At the mBEEF level, C6H22F4N2Sn in P-1 shows an electron effective mass of 0.85 m₀.

According to GLLB-SC, AgCN in R3m (+1% (11-20) biaxial strain, out-of-plane dimension fixed) (remark: doubtful) has an electron effective mass of 0.82 m₀.